Computed values

Na2HfSe3 (C2/m) by HSE06 => calculated bandgap energy 2.38 eV